Simulation summary

## tetragonal K₂SiH₅F (space group #107)
r²SCAN results
energy above the hull (EAH): 0.0 meV per atom
atomization energy per atom: 2.89 eV/atom
mass density: 1.80 g/cm³

## monoclinic C₆H₈O₂ (space group #12)
r²SCAN+rVV10 results
energy above the hull (EAH): 266 meV per atom
atomization energy per atom: 4.63 eV/atom
mass density: 1.51 g/cm³